Calculated properties

Compound  Space group  Method  Remark  Enthalpy of mixing ΔH$_{mix}$ from the P4/mmm end members Ag$_6$InSn and Au$_6$InSn [meV atom⁻¹]
AgAu$_{11}$In$_2$Sn$_2$  I4/mmm  DFT-LDA  doubtful: it includes the strain energy of another functional's geometry  -9.143